First-principles data

Task: estimate the r2SCAN+rVV10 with HSE06 band edges result for the bcc Mo (110)/monoclinic BeP$_2$ (11$\bar{1}$) interface (remark: this method failed a lab check: a barrier's change between two metals on one substrate).
Answer: electron barrier 0.77 eV and hole barrier 0.78 eV

Task: estimate the r2SCAN+rVV10 with HSE06 band edges result for Na$_2$O (110) (antifluorite structure) with a Cu (111) overlayer.
Answer: electron barrier 1.02 eV

Task: estimate the a dielectric-dependent hybrid + spin-orbit coupling result for La$_{0.5}$Bi$_{0.5}$GaO$_3$/La$_{0.5}$Y$_{0.5}$ScO$_3$ grown on SrTiO$_3$(001).
Answer: hole barrier from the first layer into the second 0.648 eV, theoretical first layer's gap 4.110 eV and theoretical second layer's gap 6.366 eV

Q: What does r2SCAN+rVV10 give for ZrO$_2$ (110) (polar orthorhombic hafnia structure) with a TiAl (101) overlayer?
A: The spacing is 1.09 Å.

Q: What does r2SCAN+rVV10 give for fcc Cu (111) grown on fcc Ag (111)?
A: The work of separation is 2.64 J/m², the shortest distance across is 2.50 Å and the contact potential is 0.44 eV.

Task: estimate the DFT (r2SCAN) result for the Ni$_3$Sn$_4$/GaSb (100) interface.
Answer: interface energy 0.67 J/m²

Q: What does DFT (r2SCAN) give for the VRh$_3$/4H-SiC (000$\bar{1}$) interface?
A: The interface energy is 0.60 J/m².

Task: estimate the r2SCAN+rVV10 with HSE06 band edges result for Ir(001) on Nb2O5(100) (B-type pentoxide structure).
Answer: electron barrier 1.14 eV

Q: What does HSE06 + spin-orbit coupling give for In0.4375Ga0.5625As0.5625P0.4375/GaAs0.4375P0.5625 on GaAs(110)?
A: The electron barrier from the first layer into the second is 0.236 eV, the hole barrier from the first layer into the second is 0.119 eV, the theoretical first layer's gap is 1.309 eV and the theoretical second layer's gap is 1.664 eV.

Task: estimate the r2SCAN+rVV10 result for Cmcm Hf3AlN(021) on I-42d AgAlS2(101) (remark: this method failed a lab check: work of separation).
Answer: work of separation 2.44 J/m²

Task: estimate the r2SCAN with HSE06 band edges result for Al$_2$O$_3$ with a crystalline CrW overlayer, interfacial oxygen 7 nm⁻² (remark: a learned potential made the glass; doubtful).
Answer: hole barrier 3.455 eV

Task: estimate the HSE06 + spin-orbit coupling result for ZnSeTe (Te fraction 0.3125)/GeSn (Sn fraction 0.125) grown on AlAs$_{0.8125}$Sb$_{0.1875}$(110) (remark: this method failed a lab check: barrier for electrons).
Answer: electron barrier from the first layer into the second -0.375 eV

Task: estimate the r2SCAN+rVV10 with HSE06 band edges result for the CrB-type NiB (110)/orthorhombic CoAsS (010) interface (remark: this method failed a lab check: a barrier's change between two metals on one substrate).
Answer: electron barrier 0.76 eV and hole barrier 1.03 eV

Q: What does r2SCAN+rVV10 give for MoN (10$\bar{1}$1) (δ-MoN structure) with a Co (0001) overlayer?
A: The spacing is 1.75 Å.

Q: What does r2SCAN+rVV10 give for rock-salt TbTe (100) grown on monoclinic Cu$_2$GeS$_3$ (010)?
A: The shortest distance across is 2.63 Å and the interface dipole is -1.45 eV.

Q: What does DFT (r2SCAN) give for Al$_2$O$_3$ with a crystalline Ni$_3$Ru overlayer (remark: a learned potential made the glass; this method failed its lab check)?
A: The effective work function is 4.853 eV.